Ti$_{3}$AgS$_{3}$ (P6$_{3}$/mmc), (0001) face, slab thickness = 8.9 Å by PBEsol -> density of states within about 0.2 eV of the Fermi level 0.794 states/eV per atom